At the DFT-PBEsol level, Mo2BC in Cmcm shows an E_f of -0.3 eV atom⁻¹.